Calculated properties

Pd$_7$Te in Fm-3m
functional: r²SCAN
colour CIELAB (L*): 85
colour CIELAB (a*): -2
colour CIELAB (b*): 7
colour CIELAB (C*): 7

Sc$_2$AuGe$_2$ in P4/mbm
functional: r²SCAN
colour CIELAB (L*): 75
colour CIELAB (a*): 2
colour CIELAB (b*): -1
colour CIELAB (C*): 2

Ca$_2$Rh$_3$Ir$_3$B$_4$ in P2/m
functional: r²SCAN
colour CIELAB (L*): 74
colour CIELAB (a*): -4
colour CIELAB (b*): 5
colour CIELAB (C*): 7

elemental gallium-I
functional: r²SCAN
colour CIELAB (L*): 85
colour CIELAB (a*): 0.00
colour CIELAB (b*): -9
colour CIELAB (C*): 9

W5Mo4Cr in P4/mmm
functional: r²SCAN
colour CIELAB (L*): 79
colour CIELAB (a*): 0.00
colour CIELAB (b*): -2
colour CIELAB (C*): 2

Pt$_2$FeGa in P4/mmm
functional: r²SCAN
colour CIELAB (L*): 80
colour CIELAB (a*): 0.00
colour CIELAB (b*): 1
colour CIELAB (C*): 1

bct elemental tin in I4/mmm
functional: r²SCAN
colour CIELAB (L*): 94
colour CIELAB (a*): 2
colour CIELAB (b*): 0.00
colour CIELAB (C*): 2

Ta$_5$Ga$_3$B in P6$_3$/mcm
functional: r²SCAN
colour CIELAB (L*): 78
colour CIELAB (a*): -3
colour CIELAB (b*): 2
colour CIELAB (C*): 3

IrCuZn in C2/m
functional: r²SCAN
colour CIELAB (L*): 80
colour CIELAB (a*): 0.00
colour CIELAB (b*): 0.00
colour CIELAB (C*): 1

Ca$_5$Ag$_2$In in I4/mcm
functional: r²SCAN
colour CIELAB (L*): 86
colour CIELAB (a*): 0.00
colour CIELAB (b*): 1
colour CIELAB (C*): 1

AcAg2Ge2 in I4/mmm
functional: r²SCAN
colour CIELAB (L*): 72
colour CIELAB (a*): 0.00
colour CIELAB (b*): -1
colour CIELAB (C*): 1

Y$_2$AsSe in R-3m
functional: r²SCAN
colour CIELAB (L*): 49
colour CIELAB (a*): -9
colour CIELAB (b*): -15
colour CIELAB (C*): 17